DFT results

formula & system & theory & remark & zinc-67 quadrupolar coupling C_Q [MHz] \\
\hline
a-InGaZnO (In:Ga:Zn = 2:1:2) & Zn atom (bonded to 4 O; 3.54 Å from the defect) at interstitial H (charge -1; as a hydroxyl; nearest metals Zn at 2.4 Å, Zn at 2.5 Å, In at 2.7 Å, In at 2.9 Å and In at 3.0 Å) & HSE06 on r2SCAN geometries & such values missed their lab check; a learned potential made the glass; it may ionize in a larger cell; metals trap two of the electrons, and in HSE06 such forms are almost never as stable as charge +1; includes a lasting rearrangement of the glass & 21.9 \\